TPSS gives γ′-CFe4 (+3% uniaxial strain along [111]) a density of states within about 0.2 eV of the Fermi energy of 1.087 states/eV per atom, a degree of spin polarisation around E_F of -53.10 % and a largest atomic spin magnetic moment of 3.050 μ_B. DFT-PBEsol predicts that S4TeZn5 [I-4m2] has a cell volume per atom of 20.8 Å3/atom. DFT-r2SCAN gives C2Nb2TaV [Cm] a lattice parameter a of 11.04 Å, a unit-cell parameter b of 3.086 Å, a lattice parameter c of 5.288 Å, a volumetric mass density of 9.202 g/cm3, an average distance from each atom to its closest neighbor of 2.120 Å and a ∠(a, c) of the conventional cell of 117.7 °. DFT-PBE predicts that rock-salt SiC [Fm-3m] (remark: doubtful: it includes the strain energy of another functional's geometry) has a formation energy of 0.52 eV per atom. Experimentally, SiC (phase not stated) has a formation enthalpy of -15 kcal/mol (298 K). LAK gives HfNbCN [P3m1] a calculated VBM–CBM gap of 0.00 eV. DFT (LDA) predicts that an ultrathin sheet of GeSb2Se4 (remark: doubtful: the gap is so narrow that the bands may be crossed or inverted) has a calculated VBM–CBM gap of 0.09 eV. DFT-PBEsol gives TaSi2C3 [Cm] a density of states within about 0.4 eV of the Fermi energy of 0.269 states/eV per atom. optB88-vdW gives C3Ge3Si4Ta2 [P3m1] (remark: doubtful: it includes the strain energy of another functional's geometry) a formation energy of 0.24 eV per atom. PBE+D3(BJ) gives Se2V [P-3m1] (+0.75% biaxial strain in the (0001) plane) an ε_zz (z normal to the (0001) plane) of -0.573 %. PET-OMAD-S (machine-learned potential) gives CdPb3Te4 [Pm-3m] (+2.4% biaxial strain in the (001) plane, other dimensions held) a ΔE vs. the undeformed cell of 12.81 meV/atom and an avg. in-plane stress (+ = tension) of 2.462 GPa. RPBE gives HgSeTeZn [R3m] a cell volume per atom of 31.2 Å3/atom. DFT-PBE predicts that Mn2SeTe [P2/m] (-3% uniaxial strain along [001]) has a largest atomic spin magnetic moment of 4.034 μ_B, a ΔE vs. the undeformed cell of 7.647 meV/atom and a uniaxial stress (tension positive) of -3.644 GPa. revPBE predicts that SSeSn2 [Fd-3m] has a cell volume per atom of 27.0 Å3/atom. DFT (LDA) gives F4InK [I-4m2] (on the lattice of KGaF4) a calculated VBM–CBM gap of 3.94 eV. PBEsol0 predicts that wurtzite InN has a calculated VBM–CBM gap of 0.97 eV. When it is measured, the band gap is 0.69 eV (wurtzite, 298 K). PET-OMat-S (machine-learned potential) gives AlMo6Pt [Pm-3] (-1.5% uniaxial strain along [110]) a ΔE vs. the undeformed cell of 2.346 meV/atom and a uniaxial stress (tension positive) of -3.193 GPa.